Simulation summary

When tetragonal La2ZnBi4 (P-4m2, #115) is calculated with linear response in PBEsol, with spin-orbit coupling, the e-ph coupling parameter in the presence of spin-orbit interaction is 0.37.

We ran linear response in PBEsol, with spin-orbit coupling on tetragonal Ta2Se (P4/nmm, #129) and found that its e-ph coupling parameter in the presence of spin-orbit interaction is 0.72.

When aurostibite (AuSb2) is calculated with linear response in PBEsol, with spin-orbit coupling, the e-ph coupling parameter in the presence of spin-orbit interaction is 0.45.

When rhombohedral TiTa2Nb2 (R-3m, #166) is calculated with linear response in PBEsol, with spin-orbit coupling, the e-ph coupling parameter in the presence of spin-orbit interaction is 1.19.